P7 Sn1 (R$\bar{3}$) (gap: HSE06, wavelength: 589, thickness: 500) was studied in r2SCAN with independent particles and HSE06's gap, at 589 nm, where its refractive index at 589 nm, if that lies below the direct gap equals 3.15 and its birefringence at 589 nm, if that lies below the direct gap equals 0.252.
Co1 Li2 O4 Si1 (I$\bar{4}$2m) (gap: HSE06, wavelength: 589, thickness: 500) was studied in r2SCAN+U with independent particles and HSE06's gap, at 589 nm, where its refractive index at 589 nm, if that lies below the direct gap equals 1.72 and its birefringence at 589 nm, if that lies below the direct gap equals 0.037.
Within r2SCAN+rVV10 with independent particles and HSE06's gap, at 589 nm, ordered K$_{0.5}$Li$_{1.5}$S (P4/nmm) (gap: HSE06, wavelength: 589, thickness: 500) is found to have a refractive index at 589 nm, if that lies below the direct gap of 1.97 and a birefringence at 589 nm, if that lies below the direct gap of 0.016.
Rb2AgInCl6 double perovskite (Fm-3m) (gap: HSE06, wavelength: 589, thickness: 500) was studied in r2SCAN+rVV10 with independent particles and HSE06's gap, at 589 nm, where its refractive index at 589 nm, if that lies below the direct gap equals 1.87 and its birefringence at 589 nm, if that lies below the direct gap equals 0.000.